Formula; Space group; Case; Theory; Remark; Result
BaSr2FeO5; -; (010) film, about 12 Å thick (on the ordered crystal's own axes), with S for the outermost O; GGA-PBEsol; -; net magnetization 0.44 μB/atom
Na4Y2ScInSe8; C2/m, #12; -; HSE06; -; "density 4.469 g cm⁻³; nearest-neighbor distance averaged over all atoms 2.838 angstrom; unit-cell parameter a 13.99 angstrom; lattice constant b 8.091 angstrom; c 8.382 angstrom; angle β between the conventional lattice vectors a and c 123.8 deg"
Sc2Ir6B (111); Fm-3m, #225; slab thickness = 4.6 Å; GGA-PBEsol; -; surface formation energy 2.58 J/m^2
Ca3NSb; P63/mmc, #194; Si at the Sb position, 1/6 substitution; LDA; doubtful: it includes the strain energy of another functional's geometry; ΔE_sub 2.54 eV
RuPtAgAl; F-43m; -; r²SCAN; -; mean density of states in a window of roughly ±0.4 eV centred on EF 0.830 states/eV per atom
AgCuGa; P-6m2, #187; Zn at the Ga position, 1/12 substitution; r²SCAN; -; mean density of states in a window of roughly ±0.4 eV centred on EF 0.263 states/eV per atom
CrIr3; P63/mmc; (0001) surface, 8.5 Å film; LDA; doubtful: it includes the strain energy of another functional's geometry; surface formation energy 3.11 J/m^2
HfTa2AlC2; P63/mmc, #194; Ti at the Hf position, 25% Ti substitution; GGA-PBEsol; -; mean density of states in a window of roughly ±0.4 eV centred on EF 0.275 states/eV per atom
ordered Zr0.2Ti0.8 (101); I4/m, #87; slab thickness = 10.5 Å; MS-B86bl; -; WF 3.44 eV
InGaAl4As6; Cm, #8; -; GGA-PBEsol; -; me* 0.08 m_e
BiSbSeTe2; R-3m, #166; two-dimensional crystal, layer count 1; HSE06+D3(BJ); -; computed VBM–CBM gap 1.16 eV
K2N2Cl; C2/m, #12; -; r²SCAN; -; "unit-cell parameter a 7.505 angstrom; lattice constant b 4.230 angstrom; c 8.010 angstrom; density 2.005 g cm⁻³; nearest-neighbor distance averaged over all atoms 2.184 angstrom; angle β between the conventional lattice vectors a and c 112.6 deg"
InGa2; Fd-3m, #227; Hg at the In position, 1/8 substitution; GGA-PBEsol; doubtful; mean density of states in a window of roughly ±0.4 eV centred on EF 0.441 states/eV per atom
K5HBr4 (001); I4/mmm, #139; slab thickness = 16.0 Å; HSE06; -; electron affinity χ 1.01 eV
Hg2Zn4SeTe5; P3m1; neutral Te vacancy (site 3 of 5), 36-atom cell; revM06; doubtful: the cell, or its vacuum, may be too small for this result; "total spin moment ms of the cell 0.500 Bohr magnetons; maximum atom-resolved spin moment 0.143 Bohr magnetons"
Hf2Zr3C2N3; R3m, #160; P at the C position (next to 3 Hf and 3 Zr), 1/8 substitution; GGA-PBEsol; -; ΔE_sub 1.03 eV